Computed values

## clean (110) surface of tungsten, MoCl5 adsorbed on a full inhibitor layer of acetylacetone (enol) (bound by Hacac → C5H7O2* + ½ H2; 2.7 per nm²), less one molecule per cell,, slab cell with a surface area of 1.48 nm²
r2SCAN+rVV10 results
nearest-neighbor distance from the molecule's Cl to surface W: 2.45 Å
nearest-neighbor distance from the molecule's Mo to surface W: 2.67 Å
z(Mo, precursor) − z(top heavy atom, undisturbed layer): -1.0 Å
net Bader charge of the adsorbed molecule: -1.83 e